DFT results

Task: estimate the HSE06 result for AuCrO4 in P2_1/m.
Answer: calculated bandgap 1.1 eV

Q: What does r²SCAN give for KYb2F7 in Cmmm?
A: The average QTAIM charge of K is 0.93 e, the average QTAIM charge of Yb is 2.35 e and the average QTAIM charge of F is -0.80 e.

Task: estimate the r²SCAN result for HfTaPt4 in C2/m.
Answer: atomic volume 17 Å^3/atom

Task: estimate the r²SCAN result for BaCu2Sb2 in I4/mmm.
Answer: calculated band gap with SOC 0.00 eV

Q: What does HSE06 give for Cu2InBSe4 in I-4?
A: The calculated min. direct gap is 1.72 eV and the calculated band gap with SOC is 1.66 eV.

Task: estimate the r²SCAN result for Ta7Nb in I4/mmm.
Answer: absorption cross section per particle volume (C_abs/V) for a small sphere immersed in water, 400 to 700 nm 19 μm²/μm³ and absorption cross section per particle volume (C_abs/V) for a small sphere immersed in water, 700 to 1350 nm 3.7 μm²/μm³

Q: What does r²SCAN give for calcium zirconate (CaZrO3) in P4mm?
A: The band-gap shift per unit pressure is -2.1 meV/GPa, the calculated volumetric deformation potential of the energy gap is 0.24 eV, the calculated V(∂Eg^dir/∂V) is 1.95 eV and the hydrostatic bulk modulus is 117 GPa.
When CaZrO3 (Pnma) is measured, the bulk modulus is 154 GPa.

Q: What does r²SCAN give for LaRhCuAl5 in Imm2?
A: The electron occupation of the 3d subshell per copper atom is 9.7, the copper 3d band centre (filled states only, Fermi level at zero) is -4.14 eV, the electron occupation of the 3p subshell per aluminum atom is 2.1 and the aluminum 3p band centre (filled states only, Fermi level at zero) is -3.51 eV.